Compound	Symmetry	System	Method	Volume [Å³/atom]
MnGaSi (manganese gallium silicide)	I4/mmm, tetragonal	-1% biaxial strain parallel to (001)	GGA-PBEsol	13.0